TaN(100) (cubic, clean, distorted), surface Ta atom (bonded to 5 N, and to Se of the adsorbate; 0.6 Å below the adsorbate-free surface's top heavy atom) beside reacted H2Se (split into HSe (on Ta) and H (on N)), adsorbate coverage of 0.65 per nm²
functional: r2SCAN on r2SCAN+rVV10 geometries
remark: the thin slab distorts; the surface is metastable, as it has a lower form; other products may be lower
ground-state partial charge on Ta from Bader analysis: 1.81 e
final-state Bader charge of Ta, including the core-hole charge: 1.29 e

tetragonal Nb4N3 (space group I4/mmm, tetragonal), diffusion of interstitial tantalum
functional: r2SCAN
Bader charge of Ta in the lowest-energy configuration: 1.34 e
Ta magnetic moment in the lowest-energy configuration: 0 μ_B
defect relaxation volume in the ground state: 20.2 Å3
d_min(Ta-N) in the lowest-energy configuration: 2.12 Å